DFT-PBE run on ordered Ge1.5Si1.5N4 [Cc, No. 9], (100) in-plane biaxial strain of +1% finished: longest distance from N to its first shell of neighbours = 1.892 Å, strain normal to the (100) plane = -0.651 %